DFT results

Na11V4O16 (Pm) / r2SCAN+U / compression modulus 40 GPa
KS6 (#1) / r2SCAN+rVV10 / compression modulus 11 GPa
GeP2N4 (#33) / r2SCAN+rVV10 / compression modulus 97 GPa
Ni2ZnSn2 (#164) / r2SCAN / compression modulus 117 GPa
AlRhO3 (#161) / r2SCAN / compression modulus 247 GPa
CaRuO4 (#60) / r2SCAN / compression modulus 86 GPa
La3Ni2Si2 (#71) / r2SCAN / compression modulus 69 GPa
ScTiN2 (#141) / r2SCAN / compression modulus 252 GPa
double perovskite La2MgTiO6 / PBEsol / compression modulus 155 GPa
Th3W4N12 (#204) / r2SCAN / compression modulus 265 GPa
Sc2Ta2AlC2Cl (#194) / r2SCAN / compression modulus 145 GPa
NiPt4Cu (#156) / r2SCAN / compression modulus 236 GPa
HfTi2SbN2 (#194) / r2SCAN / compression modulus 191 GPa
PbLu6Bi9Te24 (#8) / r2SCAN+rVV10 / compression modulus 30 GPa
Sr4La2Bi2Mg3NiTa4O24 (P-1) / r2SCAN / compression modulus 151 GPa
BiRhTeO6 (P-31c) / r2SCAN / compression modulus 154 GPa
GdAl23TiSi5O48 (Pm) / r2SCAN / compression modulus 197 GPa
Ca12HgO13 (#87) / r2SCAN / compression modulus 117 GPa
GdCuO3 (#167) / r2SCAN+U / compression modulus 186 GPa
Pa2GeSe (#141) / r2SCAN+rVV10 / compression modulus 120 GPa
Ca11LaCd10As9Se9 (#8) / r2SCAN+rVV10 / compression modulus 55 GPa
MoBe12 (#139) / r2SCAN / compression modulus 144 GPa
Ti2CuAg (#129) / r2SCAN / compression modulus 125 GPa
Zr3Nb3CN5 (#99) / r2SCAN / compression modulus 278 GPa
Ni3Pt8Cu (#164) / r2SCAN / compression modulus 233 GPa
NaMg2AlTe4 (#121) / r2SCAN+rVV10 / compression modulus 34 GPa
Co19Ir5 (P-6m2) / r2SCAN / compression modulus 241 GPa
CsLaAu2Sb2 (#194) / r2SCAN / compression modulus 41 GPa
MnHf4N5 (#87) / r2SCAN / compression modulus 260 GPa
Sr8Ti7O20(O2)2 (#14) / r2SCAN+U / compression modulus 140 GPa
metamunirite (NaVO3) / r2SCAN+rVV10 / compression modulus 43 GPa
KTa7Nb2C9 (#123) / r2SCAN / compression modulus 195 GPa